Calculations on hydrogen adatom on a clean copper (111) surface (coverage 1.14 per nm²) with rev-vdW-DF2 yield a shortest bond from adsorbate H to surface Cu of 1.74 Å. Calculations on atomic hydrogen on the bare Cu2O(111) surface (coverage 0.81 per nm²) with r2SCAN+rVV10 (remark: distant slab atoms move, so it may depend on the cell's size; the surface is metastable, as it has a lower form) yield a shortest bond from adsorbate H to surface Cu of 1.51 Å.